ZnTi3CN (space group P-3m1) by r2SCAN -> field gradient Vzz (Zn) -9.65 ×10²¹ V/m², field gradient's asymmetry (Zn) 0.00, quadrupole coupling size (Zn) 28.5 MHz, highest NQR line (Zn) 8.54 MHz, field gradient Vzz (C) 0.39 ×10²¹ V/m², field gradient's asymmetry (C) 0.00